Crystal	Symmetry	Method	Absorption threshold for vertical transitions at α = 1 μm⁻¹ [eV]	Calculated optical absorption onset relative to Eg [eV]	Absorption threshold for vertical transitions at α = 10 μm⁻¹ [eV]	589 nm absorption coefficient due to k-conserving transitions [per μm]	Ideal solar cell efficiency for a 0.5 μm thick absorber with direct absorption only [%]
Cs2C3HO3N3·2H2O	Imm2	r²SCAN shifted to the HSE06 gap	6.42	0.44	6.49	0.00	0.0
NaTaOCl4	C2	r²SCAN+rVV10 shifted to the HSE06 gap	4.23	0.19	4.38	0.00	0.0
Cs2PdCl2F2	Cmmm	r²SCAN+rVV10 shifted to the HSE06 gap	4.21	0.75	5.22	0.00	0.2
PbCl2-type SnCl2	-	r²SCAN+rVV10 shifted to the HSE06 gap	4.17	0.26	4.40	0.00	0.0
MgGaF5	P212121	r²SCAN shifted to the HSE06 gap	8.25	0.13	8.91	0.00	0.0
Rb3Tl3CoBr8	R-3m	r²SCAN+U+rVV10 shifted to the HSE06 gap	3.55	0.06	5.01	0.00	0.9
C14H22	P21/c	r²SCAN+rVV10 shifted to the HSE06 gap	5.46	0.07	5.52	0.00	0.0
SrCaS2	P63/mmc	r²SCAN+rVV10 shifted to the HSE06 gap	3.89	0.70	4.11	0.00	0.1